Calculated properties

Within r2SCAN+U+rVV10, In₂TiF₆ [C2/m] is found to have a formation energy per atom of -2.86 eV/atom.

MgSO₄ (magnesium sulphate) [Pmn2₁] was studied in r2SCAN, where its formation energy per atom equals -2.10 eV/atom. When MgSO4 (orthorhombic) is measured, the formation enthalpy is -1278.2 kJ/mol (298 K).

Within r2SCAN, Ca2Ru7B8 [P42/m] is found to have a formation energy per atom of -0.46 eV/atom.

CsBeGaI4 [P21/m] was studied in r2SCAN+rVV10, where its formation energy per atom equals -0.89 eV/atom.

Ni₅Rh₂Cu₂ [C2/m] was studied in r2SCAN, where its formation energy per atom equals 0.04 eV/atom.

Within r2SCAN, Ca₃Ni₇Pt₂ [R3̄m] is found to have a formation energy per atom of -0.26 eV/atom.

Within r2SCAN, Zr₂Zn₂GaAl [P6̄m2] is found to have a formation energy per atom of -0.53 eV/atom.

Within r2SCAN, Cd2OSe [Pnma] is found to have a formation energy per atom of -0.90 eV/atom.

Within r2SCAN, La₃Rh₂CuIn₃ [P6̄2m] is found to have a formation energy per atom of -0.71 eV/atom.

Within r2SCAN, Heusler ScPt₂Al is found to have a formation energy per atom of -1.18 eV/atom.

Within r2SCAN+rVV10, Fr₂HgSe [Fm3̄m] is found to have a formation energy per atom of -0.89 eV/atom.

Within r2SCAN, Rh₄Ge₃P [Pm] is found to have a formation energy per atom of -0.63 eV/atom.

Within r2SCAN, Ni₃Rh [I4/mmm] is found to have a formation energy per atom of 0.00 eV/atom.

Within r2SCAN, SrYNpO₆ [P3̄1c] is found to have a formation energy per atom of -3.18 eV/atom.

Within r2SCAN, Y4RuSb [C2/c] is found to have a formation energy per atom of -0.63 eV/atom.

Sr₃Fe₂CmO₈ [Amm2] was studied in r2SCAN+U, where its formation energy per atom equals -2.66 eV/atom.

Zr₃Rh₂CuAl₃ [P6̄2m] was studied in r2SCAN, where its formation energy per atom equals -0.77 eV/atom.

Mg5AlSn4 [P4/mmm] was studied in r2SCAN, where its formation energy per atom equals -0.05 eV/atom.

Within r2SCAN, Zr₆RuIr [I4/mmm] is found to have a formation energy per atom of -0.39 eV/atom.

Within r2SCAN, Fr₂CuF₆ [I4/mmm] is found to have a formation energy per atom of -2.18 eV/atom.

ZrFe₄Sb [F4̄3m] was studied in r2SCAN, where its formation energy per atom equals -0.14 eV/atom.

Ti₃NbAl₂N₂ [P3m1] was studied in r2SCAN, where its formation energy per atom equals -1.18 eV/atom.

Within r2SCAN+U+rVV10, C₂H₁₈CoN₂O₁₂S₂ [P1̄] is found to have a formation energy per atom of -0.97 eV/atom.

Sr₄Au₃Al [Pmm2] was studied in r2SCAN, where its formation energy per atom equals -0.65 eV/atom.